Within optB88-vdW on rev-vdW-DF2 geometries, an ordered monolayer of the amine C8H19N (R-NH2 → RNH2*, R = octyl) on bare Cu(100) (3.94 molecules per nm², 1 per cell) (remark: this kind of calculation missed its lab check; such changes were mostly too negative; noisy by about 0.05 eV) is found to have a work function shift relative to the uncoated surface of -2.26 eV.
Within BEEF-vdW on rev-vdW-DF2 geometries, an ordered monolayer of the thiol C11H22S (R-SH → RS* + H*, R = undec-10-enyl, H* on a surface anion) on bare (0001)-oriented α-Al₂O₃ substrate (3.41 molecules per nm², 2 per cell) (remark: this kind of calculation missed its lab check; such changes were mostly too negative) is found to have a coating-induced work function change Δφ from the vacuum level shift under flat-band conditions of 1.40 eV.